First-principles data

Sr$_{6}$MgW$_{4}$O$_{18}$ (space group #1) by HSE06 → calculated band gap 1.79 eV
La$_{12}$Co$_{6}$Ni (space group #204) by r²SCAN → quadrupole coupling size (Co) 29.6 MHz, highest NQR line (Co) 6.33 MHz, field gradient Vzz (Ni) -0.10 ×10²¹ V/m², field gradient's asymmetry (Ni) 0.81, quadrupole coupling size (Ni) 0.410 MHz, highest NQR line (Ni) 0.226 MHz
NdSBr (space group #14) by r2SCAN+rVV10 shifted to the HSE06 gap (remark: 4f levels left out) → onset of direct absorption at 1 per μm 3.56 eV, calculated onset above band gap 0.06 eV, onset of direct absorption at 10 per μm 4.21 eV, direct absorption at 589 nm 0.00 per μm, efficiency of an ideal solar cell 0.5 μm thick by direct absorption 1.0 %
Ca$_{6}$GeO$_{8}$ (space group #225) by HSE06 → calculated least direct gap 4.38 eV, calculated band gap with spin-orbit coupling 4.36 eV
Mg$_{4}$Ag$_{2}$Ga (space group #166) by r²SCAN → states at the Fermi level 0.33 per eV per atom
FeCoB (space group #69) by r²SCAN → volume 8.8 Å³ per atom
RbGaUBr$_{6}$ (space group #163) by r2SCAN+U → quadrupole coupling size (Ga) 1.72 MHz, highest NQR line (Ga) 0.861 MHz, field gradient Vzz (Br) -8.12 ×10²¹ V/m², field gradient's asymmetry (Br) 0.99, quadrupole coupling size (Br) 60.6 MHz, highest NQR line (Br) 34.9 MHz
CuAgAuZn$_{2}$ (space group #63) by r²SCAN → interband ε2 (3 eV) 8.3, interband ε2 (5 eV) 4.4